Computed values

crystal & symmetry & case & theory & remark & result \\
\hline
Ru(s) formation from RuO₄(g) and 8 N₂H₄(g) with 8 NHNH(g), 4 H₂(g) and 4 H₂O(g) as by-products & - & - & optB88-vdW//rev-vdW-DF2 & this method missed its lab check, putting depositions too far uphill & E_elec(products) − E_elec(reactants) 4.24 eV; Gibbs free energy change at 200 °C for gaseous reactants and products each at 1 bar -1.98 eV; Gibbs free energy change at 300 °C for gaseous reactants and products each at 1 bar -2.97 eV; Gibbs free energy change at 400 °C for gaseous reactants and products each at 1 bar -3.96 eV \\
CH₃N(CH₂)NH₂* dissociation to CH₃NCH₂* + NH₂* on β-Mo₂N(001) (Mo/N termination) & - & - & harmonic transition-state theory on r2SCAN+rVV10//rev-vdW-DF2 & the same calculation in rev-vdW-DF2 missed its lab check on barriers & log10(kf/s⁻¹) at 200 °C 10.0; log10(kf/s⁻¹) at 300 °C 10.7; log10(kf/s⁻¹) at 400 °C 11.1; log10 of the site-normalized backward rate constant in s⁻¹ at unit coverages, 300 °C -8.6 \\
osmium & No. 194 & γ-line for a rigid shift of 1/3[1̄21̄0] on the (101̄0) plane, stretched by 3% perpendicular to the plane, with the work term for that constant stress included & PBEsol on r2SCAN geometries & not checked against measurements & unstable stacking fault energy γ_usf with relaxation only normal to the slip plane 1149 mJ/m² \\
amorphous In-Ga-Zn oxide (In:Ga:Zn = 2:1:3) & - & O atom (bonded to 1 In and 3 Zn; 2.47 Å from the defect) at an O vacancy (charge +2; the missing O was bonded to 1 In, 1 Ga and 2 Zn; nearest metals Zn at 2.1 Å, Zn at 2.2 Å, In at 2.4 Å, Ga at 2.5 Å and In at 3.0 Å) & LAK on r2SCAN geometries & such values missed their lab check; a learned potential made the glass & NQCC C_Q for ¹⁷O 1.37 MHz \\
Ga_Se in free-standing monolayer 2H-MoSe₂ & - & - & HSE & such sites, shapes and spins missed their lab check & total spin magnetization for charge state -1 0.0 Bohr magnetons; nearest-neighbour Ga–Mo distance in charge state -1 2.49 angstrom; atomic charge of Ga by Bader partitioning, total charge -1 0.30 e \\
α-quartz silica & - & As atom occupying a Si lattice site next to an interstitial H atom, total magnetic moment 1 μB for q = +1 and 0 μB for q = 0, metastable configuration at q = +1 & DD-r2SCAN & it has rearranged away from the named sites; one charge is never the lowest (negative U); such values missed their lab check & relaxation energy in charge state +1, from the equilibrium geometry of charge state 0 1.62 eV; relaxation energy in charge state 0, from the equilibrium geometry of charge state +1 1.78 eV \\
TiAlN2 & I41/amd & interstitial O, most stable site, O takes a site of N and pushes that atom out, O next to 2 Al and 3 Ti and 1 N, host N displaced off the lattice sites, O taken from O2 gas & r²SCAN & not checked against measurements & heat of solution without zero-point correction 0.53 eV; dissolution energy including zero-point vibrational energy 0.57 eV \\
SiF(CH3)3 adsorbed on Mo(110) & - & - & detailed balance with unit sticking on rev-vdW-DF2 & this method missed its lab check on binding energies & log10 k_des(200 °C) in s⁻¹ 10.5; log10 k_des(300 °C) in s⁻¹ 11.4; log10 k_des(400 °C) in s⁻¹ 11.9 \\
β-Ga2O3 (C2/m) with Nb on 8.33% of the Ga sites (3.2×10²¹ cm⁻³) & - & periodic array of neutral dopants, site beside 6 O, at the undoped r2SCAN lattice, site symmetry m, no spin-orbit coupling & TASK on r2SCAN geometries & not checked against measurements; dopant states pin the Fermi level, so the carrier count is an estimate & Fermi level position above the CBM 0.227 eV \\
zinc blende Si₀.₅Ge₀.₅ & - & Si self-interstitial, ordered compound, not a random alloy, M_tot(q = +2) = 0 μB, M_tot(q = +1) = 1 μB & HSE06 + one-dimensional multiphonon theory & it has rearranged away from the named sites; one charge is never the lowest (negative U); one vibration describes it poorly; such values missed their lab check badly, and real capture can be far faster & direct multiphonon hole capture cross-section at 300 K, charge state +1 1e-16 cm²; direct multiphonon hole capture cross-section at 150 K, charge state +1 5.6e-17 cm²; direct multiphonon hole capture cross-section at 450 K, charge state +1 1.1e-16 cm²; direct multiphonon hole capture coefficient at 300 K for the defect in charge state +1 1.7e-09 cm³/s; activation energy of the hole capture cross section near 300 K for charge state +1 0.01 eV \\
reaction HfCl₃(OCH₂CF₃)(g) + e⁻ → HfCl₃⁺(g) + OCH₂CF₃(g) + 2e⁻ & - & - & B2GP-PLYP-D3(BJ)//ωB97X-D3(BJ) & not checked against measurements & thermodynamic threshold (T = 0 K) 13.25 eV \\
amorphous HfO₂ film on amorphous InGa₃Zn₂O₈ & - & O atom (bonded to 2 Ga at 1.93 to 2.00 Å, 1 Zn at 1.97 Å and 1 In at 2.36 Å; 2.4 Å from the defect's centre; 4.7 Å into the amorphous InGa3Zn2O8 from the interface) at an O vacancy (charge 0; 4.1 Å into the amorphous InGa3Zn2O8 from the interface) in a stack & r2SCAN ΔSCF on HSE06 geometries & atoms' shifts narrowly missed their lab check; one small model of the interface; includes a wider rearrangement of the stack & O 1s CLS vs. the same atom with the defect absent 0.13 eV \\
gas-phase reaction GeEt4 + NH3 → GeEt3(NH2) + C2H6 & - & - & transition-state theory on r2SCAN-D4//PBE0-D3(BJ) & not checked against measurements; the barrier from the reactants' complex may be much higher & log10(k′/s⁻¹), with k′ the pseudo-first-order rate constant at 100 Pa co-reactant and 200 °C -21.5; log10(k′/s⁻¹), with k′ the pseudo-first-order rate constant at 100 Pa co-reactant and 300 °C -17.2; log10(k′/s⁻¹), with k′ the pseudo-first-order rate constant at 100 Pa co-reactant and 400 °C -14.1 \\
Cu3Pd & Pm-3m & slip by 1/2[1-10] on (111), between atomic planes 2.12 Å apart & PBEsol on r2SCAN geometries & not checked against measurements & unstable stacking fault energy γ_usf with relaxation only normal to the slip plane 608 mJ/m²; γ-surface energy at the full slip vector, atoms relaxed only perpendicular to the slip plane 41.8 mJ/m² \\
the gas-phase reaction SeH(tBu) → SeH + tBu & - & - & r2SCAN-D4//PBE0-D3(BJ) & - & BDE at 298 K 227.2 kJ/mol \\
interstitial F at the coincidence interface of tetragonal MoSi2(110) with β-Si3N4(0001) & - & areal solute density 1/0.53 nm⁻², commensurate 3:1 surface cells, θ = 29.9°, ε(Si₃N₄) = 3.1%, 2.8% & r²SCAN & this method missed its lab check; an idealized interface, with no sites tried inside the Si3N4; the fracture surfaces are metastable; includes a transfer of charge that parted faces wouldn't have & Rice-Wang change in work of separation per solute atom, solute on the Si₃N₄ fracture surface (negative if embrittling) -1.76 eV; W_sep(segregated) − W_sep(clean) per unit area, solute on the Si₃N₄ fracture surface -0.53 J/m^2 \\
gas-phase reaction Si(allyl)(OMe)3 → Si(OMe)3 + allyl & - & - & PBE0-D3(BJ) & not checked against measurements & BDE at 298 K 318.8 kJ/mol; reaction entropy change at 298 K, 1 bar 180 J/(mol K) \\
Sr-doped m-HfO₂ (P21/c), 6.25 cat% Sr, with 3.12% compensating O vacancies & - & on a (001) polar-phase template at -2% epitaxial strain, in its own energetically favored orientation, one Hf₃₀Sr₂O₆₂ quasirandom configuration & r2SCAN+rVV10 & - & theoretical density 10.010 g/cc; effective polar vibrational mode frequency 341 cm^-1 \\
gas-phase EI fragmentation CrO₂Cl + e⁻ → [CrO₂]⁺ + Cl + 2e⁻ & - & - & B2GP-PLYP-D3(BJ)//ωB97X-D3(BJ) & not checked against measurements; the double hybrid and the other functionals disagree; spin-contaminated & thermodynamic threshold (T = 0 K) 10.76 eV \\
amorphous InGaZnO_x (In/Ga/Zn molar ratio 2/1/1) & - & In atom (bonded to 5 O at 2.06 to 2.35 Å), defect-free quenched configuration #4 & r2SCAN with semicore states & such values missed their lab check, which had only other elements; a learned potential made the glass & C_Q (e²qQ/h) of ¹¹⁵In -316 MHz \\
tungsten & No. 229 & free-standing [110] nanowire (d = 1.04 nm), periodic cell of 24 atoms, current parallel to the wire, at 300 K & PBEsol + non-self-consistent spin-orbit coupling on rescaled r2SCAN geometries & not checked against measurements; run without spin, though it may be magnetic & Sharvin conductance 3.85 G₀; area-normalized ballistic conductance 0.353 ×10¹⁵ S/m²; conductance per unit cross section relative to bulk in the ballistic limit 0.428; (σ/τ)/(σ/τ)_bulk at equal constant τ 0.0986 \\
clean (111) surface of copper & - & C atom (bonded to 3 H and N; one of 2 alike) of intact adsorbed HNMe2, coverage 1.14 × 10¹⁴ cm⁻² & RPBE ΔSCF on r2SCAN+rVV10 geometries & not checked against measurements & core-level C 1s binding-energy shift (relative to C bonded to 3 H and N in gaseous HNMe2, after adding the adsorbate-free surface's work function) -0.92 eV \\
TiO₂ in the α-PbO₂ structure with 1 Ti replaced by Sr and 1 oxygen vacancy in a cell of 8 formula units & - & energetically preferred among sampled configurations, mechanically free & DFT-LDA & the same calculation in r2SCAN+rVV10 missed its lab check; the α-PbO2-type cell is probably only metastable; the α-PbO2-type cell is partly reconstructed; these methods wrongly put other TiO2 phases below rutile; the α-PbO2-type cell's phonons weren't tested & ΔE vs. rutile -141.5 meV per formula unit \\
amorphous InGaZnO_x (In/Ga/Zn molar ratio 5/1/6) & - & O atom (neighbours Ga at 2.02 Å (which has 4 O), Zn at 2.03 Å (4 O), In at 2.14 Å (5 O), In at 2.15 Å (5 O); 2.39 Å from the defect) at an O vacancy (charge 0; the missing O was bonded to 1 In, 1 Ga and 2 Zn; nearest metals Ga at 1.7 Å, In at 1.8 Å, Zn at 1.9 Å, Zn at 2.8 Å and Zn at 2.9 Å) & r2SCAN with half a core hole & such values missed their lab check; a learned potential made the glass & O K-edge XANES onset shift (same atom, with defect minus without) -0.25 eV; O K-edge XAS spectral centroid relative to that of the same atom in the absence of the defect -0.14 eV \\
bare Ru(0001) versus amorphous Al2O3 with 7.2 OH per nm² & - & initial uptake of (1,3-cyclohexadiene)(p-cymene)ruthenium with no inhibitor, precursor at 10 Pa & transition-state theory on optB88-vdW//r2SCAN+rVV10 (no better than guessing on published processes) & r2SCAN+rVV10 missed its lab check on sticking probabilities; first steps on ideal surfaces, not a film's selectivity; one patch of a glass that a learned potential made; the limits are for a further step that takes 1 s or no time; the slab has a lower form; this approach missed its lab check on selectivity; uptake on Al2O3 may be too low; uptake on Ru(0001) may be too high & lower estimate of log10 of the relative uptake rate, Ru(0001) vs. Al₂O₃, at T = 150 °C 0.0; lower estimate of log10 of the relative uptake rate, Ru(0001) vs. Al₂O₃, at T = 250 °C 2.7; lower estimate of log10 of the relative uptake rate, Ru(0001) vs. Al₂O₃, at T = 350 °C 3.4; upper bound on log10 of the uptake-rate ratio, Ru(0001) to Al₂O₃, at 150 °C 11.4; upper bound on log10 of the uptake-rate ratio, Ru(0001) to Al₂O₃, at 250 °C 13.0; upper bound on log10 of the uptake-rate ratio, Ru(0001) to Al₂O₃, at 350 °C 14.2 \\
layer of N adatoms on the Ni-terminated (100) face of delta-phase Ni₂Si (axes b < a < c) & - & cell cross-section 1.05 nm^2 & optB88-vdW//rev-vdW-DF2 & not checked against measurements; the surface itself rearranges; at best metastable in rev-vdW-DF2; may be far too high, as forms that rebuild the surface were set aside & average formation energy per adsorbed species at 11.5 per square nanometre, relative to N₂ in the gas phase 0.68 eV \\
gas-phase reaction Hf(CH3O)(MeCp)2(CH3) + C6H5OH → Hf(OC6H5)(CH3O)(MeCp)(CH3) + MeCpH & - & second reactant: a molecular model of a phenolic hydroxyl; surface modeled: an oxidised carbon mask, or a resist; MeCpH: 1-methylcyclopentadiene & r2SCAN-D4//ωB97X-D3(BJ) & not checked against measurements & ΔH of reaction at 298 K -18.2 kJ/mol \\
reaction Al(C₂H₅)₃* + ScBr₃* → Al(C₂H₅)₃Br* + ScBr₂* on the Al/Sc-terminated Al₃Sc(111) surface & - & - & optB88-vdW//rev-vdW-DF2 & this method puts whole depositions too far uphill & surface reaction energy ΔE, each adsorbate in its own cell 1.08 eV \\
4H-silicon carbide & - & Be atom occupying a Si lattice site, site 2b, first shell 4 × C at 1.89 Å on average, in the dopant's best-case growth limit, with Be at -0.43 eV and Si at -0.59 eV versus their elemental reference phases & r2SCAN with HSE06 band edges + a polaron self-interaction correction & a lower state may be missing; not checked against measurements & defect formation energy at the valence band maximum (q = -1) 4.50 eV \\
a-InGaZnO₄ model prepared by cooling at 270 K/ps & - & O atom (bonded to 2 In and 1 Ga; to 3 In and 1 Ga without the defect; 3.39 Å from the defect) at interstitial H (charge +1; as a hydroxyl; nearest metals Ga at 2.5 Å, In at 2.7 Å, Zn at 3.0 Å, In at 3.2 Å and Ga at 3.6 Å) & r²SCAN & not checked against measurements; a learned potential made the glass; without the cell's charged background, about 0.2 eV higher per unit of positive charge; with the core hole its sign may differ & O 1s BE shift (initial state only) vs. mean O BE of the defect-free film -0.31 eV; change in the atom's initial-state O 1s binding energy on introducing the defect -0.12 eV \\
gas-phase dissociative electron attachment e⁻ + CHF=CF → CHF + CF⁻ & - & parent molecule: 1,2-difluorovinyl radical & B2GP-PLYP-D3(BJ)//ωB97X-D3(BJ) & not checked against measurements & thermodynamic threshold (T = 0 K) 4.04 eV \\
CH₂CHCHCH(a) → CHCHCHCH(a) + H(a) on the Si-terminated (111) face of TiSi₂, Strukturbericht C54 & - & - & optB88-vdW//rev-vdW-DF2 & the same calculation in rev-vdW-DF2 missed its lab check; the surface itself rearranges & forward activation barrier from the adsorbed reactant 1.05 eV \\